Simulation summary

CH4 adsorbed on fluorinated monoclinic ZrO2(-111), with 18.0 F per nm², coverage 0.75 per nm², intact by r2SCAN+rVV10 (remark: the surface is metastable, as it has a lower form) -> minimum nonbonded H(ads)···Zr(surf) distance 3.32 Å, largest change in d(C–H) from the free to the adsorbed molecule 0.003 Å